N-covered Rh(100) at a coverage of 7.0 N atoms/nm², starting from the clean surface, surface area of 1.15 nm² per cell by r2SCAN+rVV10 (remark: from a provisional projection; its electronic state is in doubt; r2SCAN+rVV10's magnetism here may be an artefact) → mean N-Rh ICOHP (added N bonded to 4 Rh) -3.71 eV, mean N-Rh bond order ICOBI (added N bonded to 4 Rh) 0.54